{"compound": "orthorhombic potassium manganese sulfide K2MnS2", "space_group": "Ibam", "system": "bromine-on-sulfur substitution, 12.5% Br doping", "method": "DFT-PBEsol", "net spin magnetization integrated over the cell [μB]": 19, "highest spin magnetic moment among all atomic sites [μB]": 4.099}
{"compound": "Rb3TaO8", "space_group": "I-42m", "system": "neutral Rb vacancy (12-fold site), 24-atom cell", "method": "DFT (LDA)", "net spin magnetization integrated over the cell [μB]": 1, "highest spin magnetic moment among all atomic sites [μB]": 0.092}
{"compound": "TiPBr", "system": "neutral phosphorus antisite on the titanium site in a sheet, simulation box of 36 atoms", "method": "r2SCAN+D3(BJ)-ATM", "net spin magnetization integrated over the cell [μB]": 0.995, "highest spin magnetic moment among all atomic sites [μB]": 0.087}
{"compound": "triclinic Be2Zn4S3Se3", "space_group": "P1", "system": "phosphorus-on-sulfur substitution (site 1 of 3), 1/9 substitution", "method": "DFT-PBEsol", "remark": "doubtful: the moment doesn't fit the electron count, so bands are partly filled on this k-mesh", "net spin magnetization integrated over the cell [μB]": 0.530, "highest spin magnetic moment among all atomic sites [μB]": 0.093}
{"compound": "Al2B3N5", "space_group": "R3m", "system": "neutral Al vacancy (site 2 of 2), 40-atom cell", "method": "DFT (LDA)", "remark": "doubtful", "net spin magnetization integrated over the cell [μB]": 0.102, "highest spin magnetic moment among all atomic sites [μB]": 0.016}
{"compound": "trigonal magnesium manganese telluride MgMnTe2", "space_group": "P3m1", "system": "neutral manganese antisite on the magnesium site (site 3 of 3), simulation box of 36 atoms", "method": "PW91+U", "net spin magnetization integrated over the cell [μB]": 50, "highest spin magnetic moment among all atomic sites [μB]": 4.588}
{"compound": "Bi3SbS6", "system": "neutral bismuth vacancy defect (site 3 of 3) in a sheet, simulation box of 30 atoms", "method": "AM05", "remark": "doubtful: the moment doesn't fit the electron count, so bands are partly filled on this k-mesh", "net spin magnetization integrated over the cell [μB]": 0.658, "highest spin magnetic moment among all atomic sites [μB]": 0.108}
{"compound": "rhombohedral lithium tantalum niobium oxide Li2TaNbO6", "space_group": "R3", "system": "zinc-on-lithium substitution (site 1 of 2), 1/8 substitution", "method": "DFT-PBE", "remark": "doubtful", "net spin magnetization integrated over the cell [μB]": 0.223, "highest spin magnetic moment among all atomic sites [μB]": 0.065}
{"compound": "hexagonal niobium tungsten sulfide NbWS4", "space_group": "P-6m2", "system": "vanadium-on-niobium substitution, 1/4 substitution", "method": "DFT-HSE06", "remark": "doubtful", "net spin magnetization integrated over the cell [μB]": 1.935}
{"compound": "trigonal indium gallium aluminum nitride InGa3Al2N6", "space_group": "P3m1", "system": "carbon-on-nitrogen substitution (site 3 of 6), 1/18 substitution", "method": "DFT-PBE", "remark": "doubtful: the moment doesn't fit the electron count, so bands are partly filled on this k-mesh", "net spin magnetization integrated over the cell [μB]": 0.751, "highest spin magnetic moment among all atomic sites [μB]": 0.193}
{"compound": "hexagonal trisodium bismuthide", "space_group": "P63/mmc", "system": "neutral sodium vacancy defect (11-fold site), simulation box of 24 atoms", "method": "DFT (LDA)", "remark": "doubtful", "net spin magnetization integrated over the cell [μB]": 0.016, "highest spin magnetic moment among all atomic sites [μB]": 0.002}
{"compound": "wurtzite InN", "space_group": "P63mc", "system": "Si substituting for N, under -1.5% of biaxial strain in the (0001) plane, 1 in 18", "method": "DFT-PBEsol", "remark": "doubtful: the moment doesn't fit the electron count, so bands are partly filled on this k-mesh", "net spin magnetization integrated over the cell [μB]": 0.703, "highest spin magnetic moment among all atomic sites [μB]": 0.107}
{"compound": "trigonal Al6PAs5", "space_group": "P3m1", "system": "neutral arsenic vacancy defect (site 4 of 5), simulation box of 48 atoms", "method": "DFT-r2SCAN", "remark": "doubtful: the moment doesn't fit the electron count, so bands are partly filled on this k-mesh", "net spin magnetization integrated over the cell [μB]": 0.778, "highest spin magnetic moment among all atomic sites [μB]": 0.056}
{"compound": "orthorhombic Ta2O5 (ditantalum pentoxide)", "space_group": "Pbam", "system": "zirconium-on-tantalum substitution, 1/8 substitution", "method": "DFT-r2SCAN", "net spin magnetization integrated over the cell [μB]": 1.001, "highest spin magnetic moment among all atomic sites [μB]": 0.181}
{"compound": "beta-carborundum", "system": "nitrogen-on-carbon substitution, 1/16 substitution", "method": "PBE0", "remark": "doubtful", "net spin magnetization integrated over the cell [μB]": 0.250, "highest spin magnetic moment among all atomic sites [μB]": 0.007}
{"compound": "Ba2LaTaO6", "space_group": "C2/m", "system": "Ag substituting for Ba, 1 in 8", "method": "DFT-PBEsol", "net spin magnetization integrated over the cell [μB]": 1, "highest spin magnetic moment among all atomic sites [μB]": 0.265}
{"compound": "monoclinic SiO2 (silicon(IV) oxide)", "space_group": "C2", "system": "aluminum-on-silicon substitution (site 1 of 3), 1/8 substitution", "method": "DFT-PBEsol", "net spin magnetization integrated over the cell [μB]": 1, "highest spin magnetic moment among all atomic sites [μB]": 0.169}
{"compound": "monoclinic HfSi3O8", "space_group": "C2/m", "system": "nitrogen-on-oxygen substitution (site 2 of 3), 6.25% N doping", "method": "WC", "net spin magnetization integrated over the cell [μB]": 1, "highest spin magnetic moment among all atomic sites [μB]": 0.613}
{"compound": "EuCo2Al9", "space_group": "P6/mmm", "system": "neutral N interstitial, 24-atom cell", "method": "DFT-PBE", "net spin magnetization integrated over the cell [μB]": 13.59, "highest spin magnetic moment among all atomic sites [μB]": 6.516}
{"compound": "orthorhombic SrSi6N8", "space_group": "Imm2", "system": "carbon-on-nitrogen substitution (site 3 of 3), 1/16 substitution", "method": "DFT-PBEsol", "net spin magnetization integrated over the cell [μB]": 0.983, "highest spin magnetic moment among all atomic sites [μB]": 0.261}
{"compound": "rhombohedral Mg2GeHfO6", "space_group": "R3", "system": "neutral magnesium vacancy defect (site 2 of 2), simulation box of 40 atoms", "method": "r2SCAN+rVV10", "net spin magnetization integrated over the cell [μB]": 2, "highest spin magnetic moment among all atomic sites [μB]": 0.337}
{"compound": "trigonal Mg3ICl5", "space_group": "P31m", "system": "neutral chlorine self-interstitial, simulation box of 27 atoms", "method": "rev-vdW-DF2", "net spin magnetization integrated over the cell [μB]": 1, "highest spin magnetic moment among all atomic sites [μB]": 0.382}
{"compound": "monoclinic ordered Sc0.6In0.4N", "space_group": "C2/m", "system": "titanium-on-indium substitution, 1/6 substitution", "method": "DFT-PBE", "remark": "doubtful", "net spin magnetization integrated over the cell [μB]": 0.316, "highest spin magnetic moment among all atomic sites [μB]": 0.128}
{"compound": "monoclinic potassium iron telluride KFeTe2", "space_group": "C2/c", "system": "cadmium-on-iron substitution, +3% (010) epitaxial strain, dopant fraction 1/8", "method": "DFT-HSE06", "remark": "doubtful", "net spin magnetization integrated over the cell [μB]": 4}